Simulation summary

monoclinic hafnia, aluminum-for-hafnium substitution, charge 0, spin 1/2, about C1 symmetry, nucleus: O with 1 Al at 2.10 Å and 2 Hf at 2.29 Å, with the most spin by r2SCAN on HSE06 geometries (remark: a lower, rearranged state exists; in a test radical the isotropic part was over 25% off the all-electron value) → isotropic ¹⁷O hyperfine constant A_iso -95.0 MHz, anisotropic ¹⁷O hyperfine coupling constant b (A∥ = a + 2b) -116 MHz
α-aluminum oxide in R-3c, missing aluminum atom complexed with a carbon-for-aluminum substitution, charge +2, spin 2, about C1 symmetry, nucleus: O with 4 Al at 1.86 to 2.06 Å, 2.41 Å from the atom with the most spin by HSE06 (remark: the ground state is unsure) → isotropic ¹⁷O hyperfine constant A_iso -6.71 MHz, anisotropic ¹⁷O hyperfine coupling constant b (A∥ = a + 2b) -7.21 MHz, eQV_zz/h at the ¹⁷O nucleus -1.23 MHz, EFG asymmetry parameter η 0.65, N↑ − N↓ in the atom's Voronoi cell 0.168 electrons, atomic s spin population ρs (PAW sphere) 0.005 electrons
bixbyite indium(III) oxide, ruthenium-for-indium substitution, charge +2, spin 3/2, on the In site with 6 O at a mean 2.18 Å, about S6 symmetry, nucleus: O with 1 Ru at 1.96 Å and 3 In at 2.24 to 2.33 Å, 1.96 Å from the atom with the most spin, mean of 6 alike by HSE06 → isotropic ¹⁷O hyperfine constant A_iso -2.56 MHz, anisotropic ¹⁷O hyperfine coupling constant b (A∥ = a + 2b) 3.49 MHz, eQV_zz/h at the ¹⁷O nucleus -3.90 MHz, EFG asymmetry parameter η 0.35, N↑ − N↓ in the atom's Voronoi cell 0.097 electrons, atomic s spin population ρs (PAW sphere) 0.001 electrons
alpha-quartz silicon dioxide, arsenic-for-silicon substitution complexed with an aluminum-for-silicon substitution, charge +1, spin 1/2, about C1 symmetry, nucleus: O with 2 Si at 1.60 to 1.63 Å, 2.62 Å from the atom with the most spin by r2SCAN on HSE06 geometries (remark: HSE06, which gave the structure, may spread the hole too far; in a test radical the isotropic part was over 25% off the all-electron value) → isotropic ¹⁷O hyperfine constant A_iso -2.75 MHz, anisotropic ¹⁷O hyperfine coupling constant b (A∥ = a + 2b) -5.11 MHz
HZO (HfZrO4) in Pc, oxygen self-interstitial, polar orthorhombic phase, Hf and Zr in alternate (001) planes, charge -1, spin 1/2, about C1 symmetry, nucleus: O with 1 O at 2.00 Å, 2 Zr at 2.07 to 2.09 Å and 1 Hf at 2.33 Å, part of the defect, 2.0 Å from the atom with the most spin by HSE06 (remark: this charge is never the stable one) → isotropic ¹⁷O hyperfine constant A_iso -85.0 MHz, anisotropic ¹⁷O hyperfine coupling constant b (A∥ = a + 2b) -62.1 MHz, eQV_zz/h at the ¹⁷O nucleus -6.30 MHz, EFG asymmetry parameter η 0.49, N↑ − N↓ in the atom's Voronoi cell 0.379 electrons, atomic s spin population ρs (PAW sphere) 0.013 electrons
IGZO (InGaZnO4) in P2/m, phosphorus-for-oxygen substitution, Ga and Zn ordered in rows, charge +2, spin 1/2, on the O site with 2 Ga and 2 Zn at a mean 2.03 Å, about C1 symmetry, nucleus: O with 1 P at 1.61 Å and 1 In at 2.20 Å, 1.61 Å from the atom with the most spin by PBEsol on HSE06 geometries (remark: this charge is never the stable one) → isotropic ¹⁷O hyperfine constant A_iso -14.8 MHz, anisotropic ¹⁷O hyperfine coupling constant b (A∥ = a + 2b) -16.6 MHz, N↑ − N↓ in the atom's Voronoi cell 0.100 electrons
zincite (zinc(II) oxide), arsenic-for-oxygen substitution, charge +1, spin 1, about C1 symmetry, nucleus: O with 4 Zn at 1.92 to 1.99 Å, 3.31 Å from the atom with the most spin by PBEsol on HSE06 geometries → isotropic ¹⁷O hyperfine constant A_iso -6.16 MHz, anisotropic ¹⁷O hyperfine coupling constant b (A∥ = a + 2b) -4.36 MHz, eQV_zz/h at the ¹⁷O nucleus -1.03 MHz, N↑ − N↓ in the atom's Voronoi cell 0.053 electrons
HfSiO4 in I41/amd, P on Si's site, charge -2, spin 1/2, about C1 symmetry, nucleus: O with 1 P at 1.80 Å and 2 Hf at 2.03 to 2.08 Å, 1.8 Å from the atom with the most spin by HSE06 (remark: this charge is never the stable one) → isotropic ¹⁷O hyperfine constant A_iso -120 MHz, anisotropic ¹⁷O hyperfine coupling constant b (A∥ = a + 2b) -19.0 MHz, N↑ − N↓ in the atom's Voronoi cell 0.126 electrons, atomic s spin population ρs (PAW sphere) 0.013 electrons, p-orbital spin population in the atom's PAW sphere 0.088 electrons
rutile SnO2 in P42/mnm, Fe on Sn's site, charge 0, spin 2, about D2h symmetry, nucleus: O with 2 Sn at 2.03 to 2.04 Å and 1 Fe at 2.06 Å, 2.06 Å from the atom with the most spin, mean of 2 alike by r2SCAN on HSE06 geometries (remark: in a test radical the isotropic part was over 25% off the all-electron value) → isotropic ¹⁷O hyperfine constant A_iso -22.2 MHz, anisotropic ¹⁷O hyperfine coupling constant b (A∥ = a + 2b) -3.19 MHz
beta-gallium(III) oxide in C2/m, carbon interstitial defect, charge +3, spin 1/2, about Cs symmetry, nucleus: O with 1 C at 1.37 Å and 2 Ga at 1.97 to 2.15 Å, 1.37 Å from the atom with the most spin, mean of 2 alike by r2SCAN on HSE06 geometries (remark: this charge is never the stable one; in a test radical the isotropic part was over 25% off the all-electron value) → isotropic ¹⁷O hyperfine constant A_iso -37.9 MHz, anisotropic ¹⁷O hyperfine coupling constant b (A∥ = a + 2b) -17.5 MHz
sinoite (disilicon dinitride oxide), phosphorus-for-silicon substitution, charge -2, spin 1/2, about C1 symmetry, nucleus: O with 1 Si at 1.62 Å and 1 P at 1.63 Å, 1.63 Å from the atom with the most spin by PBEsol on HSE06 geometries (remark: this charge is never the stable one) → isotropic ¹⁷O hyperfine constant A_iso -2.43 MHz, anisotropic ¹⁷O hyperfine coupling constant b (A∥ = a + 2b) -9.52 MHz, eQV_zz/h at the ¹⁷O nucleus -5.01 MHz, N↑ − N↓ in the atom's Voronoi cell 0.061 electrons
rutile (titania), gallium-for-titanium substitution, charge 0, spin 1/2, about C1 symmetry, nucleus: O with 1 Ga at 2.04 Å and 2 Ti at 2.14 Å, with the most spin by HSE06 → isotropic ¹⁷O hyperfine constant A_iso -52.4 MHz, anisotropic ¹⁷O hyperfine coupling constant b (A∥ = a + 2b) -131 MHz, eQV_zz/h at the ¹⁷O nucleus -14.1 MHz, EFG asymmetry parameter η 0.13, N↑ − N↓ in the atom's Voronoi cell 0.890 electrons, atomic s spin population ρs (PAW sphere) 0.013 electrons
tetragonal STO in I4/mcm, titanium–oxygen divacancy, charge -1, spin 1/2, on the O site with 4 Sr and 2 Ti at a mean 2.49 Å, about C1 symmetry, nucleus: O with 1 Ti at 2.00 Å and 4 Sr at 2.49 to 3.06 Å, with the most spin by DD-PBE0 on HSE06 geometries (remark: this charge is never the stable one; some of the distortion may be the host's own) → isotropic ¹⁷O hyperfine constant A_iso -31.6 MHz, anisotropic ¹⁷O hyperfine coupling constant b (A∥ = a + 2b) -109 MHz, eQV_zz/h at the ¹⁷O nucleus -12.6 MHz, N↑ − N↓ in the atom's Voronoi cell 0.729 electrons
rutile GeO2 in P42/mnm, N on O's site next to a vacancy of O, charge +2, spin 1/2, about C2v symmetry, nucleus: O with 3 Ge at 1.76 to 1.90 Å, 2.99 Å from the atom with the most spin, mean of 2 alike by PBEsol on HSE06 geometries → isotropic ¹⁷O hyperfine constant A_iso 0.76 MHz, anisotropic ¹⁷O hyperfine coupling constant b (A∥ = a + 2b) -0.03 MHz, eQV_zz/h at the ¹⁷O nucleus 7.52 MHz, N↑ − N↓ in the atom's Voronoi cell -0.001 electrons
hexagonal lanthana, hydrogen interstitial defect complexed with a missing oxygen atom, charge -2, spin 3/2, on the O site with 4 La at a mean 2.39 Å, about C3v symmetry, nucleus: O with 4 La at 2.31 to 2.46 Å, 2.41 Å from the atom with the most spin, mean of 3 alike by r2SCAN on HSE06 geometries (remark: the ground state is unsure; in a test radical the isotropic part was over 25% off the all-electron value) → isotropic ¹⁷O hyperfine constant A_iso -2.41 MHz, anisotropic ¹⁷O hyperfine coupling constant b (A∥ = a + 2b) 1.25 MHz
monoclinic ZrO2 in P21/c, N on O's site next to interstitial H, charge +1, spin 1/2, on the O site with 3 Zr at a mean 2.09 Å, about C1 symmetry, nucleus: O with 4 Zr at 2.17 to 2.32 Å and 1 H at 2.31 Å, 2.79 Å from the atom with the most spin by r2SCAN on HSE06 geometries (remark: this charge is never the stable one; in a test radical the isotropic part was over 25% off the all-electron value) → isotropic ¹⁷O hyperfine constant A_iso -2.82 MHz, anisotropic ¹⁷O hyperfine coupling constant b (A∥ = a + 2b) -2.03 MHz
boron nitride (BN) in F-43m, oxygen-for-nitrogen substitution, charge 0, spin 1/2, about Td symmetry, nucleus: O with 4 B at 1.65 Å, part of the defect, 1.65 Å from the atom with the most spin by r2SCAN on HSE06 geometries (remark: this charge is never the stable one; may not be the lowest state of this charge; not fully relaxed; the cell is far too small for this state; in a test radical the isotropic part was over 25% off the all-electron value) → isotropic ¹⁷O hyperfine constant A_iso -176 MHz, anisotropic ¹⁷O hyperfine coupling constant b (A∥ = a + 2b) 0.00 MHz